Al5As2Sb3 (R3m, No. 160) / GGA-PBEsol / lowest optical phonon at the zone centre (negative if imaginary) 38.84 cm⁻¹ / mean lattice thermal conductivity at 300 K 26.54 W/(m K) / lattice thermal conductivity across the c axis at 300 K 30.02 W/(m K) / mean lattice thermal conductivity at 300 K with a single isotope of each element 26.91 W/(m K)
Al2In3N3P2 (R3m, No. 160), using the Ga3Al2N3P2 cell parameters / GGA-PBEsol / lowest optical phonon at the zone centre (negative if imaginary) -38.63 cm⁻¹
HfSSe (P3m1), at 8 GPa / PET-OMat-S+D3(BJ) (machine-learned potential) / lowest optical phonon at the zone centre (negative if imaginary) 29.88 cm⁻¹
Cd2Si2PSbAs2 (C2) / HSE / lowest optical phonon at the zone centre (negative if imaginary) 51.13 cm⁻¹
Ga2NbMg (P4/mmm, No. 123) / SOGGA / lowest optical phonon at the zone centre (negative if imaginary) 145.9 cm⁻¹
MgCa3BaTe5 (Cm, No. 8) / PET-OMAD-S+D3(BJ) (machine-learned potential) / lowest optical phonon at the zone centre (negative if imaginary) 51.88 cm⁻¹
LaAgAs (P63/mmc) / optPBE-vdW / lowest optical phonon at the zone centre (negative if imaginary) 38.02 cm⁻¹
InZnPtMg (F-43m, No. 216) / HSE / lowest optical phonon at the zone centre (negative if imaginary) 70.85 cm⁻¹
ScAgS2 (P3m1, No. 156) / DFT-LDA / lowest optical phonon at the zone centre (negative if imaginary) 68.72 cm⁻¹ / mean electronic relative permittivity 9.387 / long-wavelength refractive index (mean over directions) 3.064
AgNCO (P21/m, No. 11) / r²SCAN+D3(BJ) / lowest optical phonon at the zone centre (negative if imaginary) 31.00 cm⁻¹
RuMg2H6 (Fm-3m, No. 225) / r²SCAN+D3(BJ) / lowest optical phonon at the zone centre (negative if imaginary) -179.1 cm⁻¹ / mean electronic relative permittivity 4.846 / long-wavelength refractive index (mean over directions) 2.201 / birefringence (extraordinary less ordinary index) 0.000
SnCd3Se4 (I-42m, No. 121) / optPBE-vdW / lowest optical phonon at the zone centre (negative if imaginary) 32.99 cm⁻¹